First-principles data

According to r2SCAN+rVV10, Zn2MnGa2N5 (space group P1, triclinic) has a total magnetic moment per atom of 0.00 μ_B/atom.
According to DFT-r2SCAN, Ce3Ti2N6 (space group I4/mmm) has a total magnetic moment per atom of 0.00 μ_B/atom.
At the DFT-r2SCAN level, VIrAs (space group Pnma, orthorhombic) shows a total magnetic moment per atom of 0.00 μ_B/atom.
At the HSEsol level, NaMgSb (space group P4/nmm, tetragonal) shows a total magnetic moment per atom of 0.00 μ_B/atom.